Calculated properties

[r²SCAN molecular dynamics] initially bare monoclinic HfO2(-111), then modified (O replaced by 2 Cl: 5.3 per nm²), recoil ejection of HfCl2 from the surface, kick along the outward normal to the group HfCl2 as a whole with ligands that it shared with its neighbours, which has 4 Hf-O and 2 Cl-Hf bonds to the surface and whose Hf lies 5.73 Å below the highest atom, 1.31 nm² cell at 0 K (remark: not checked against measurements; may be off, as the trajectory didn't conserve energy well): estimated final outward KE of escaped HfCl2O following a recoil of 19.99 eV = 1.69 eV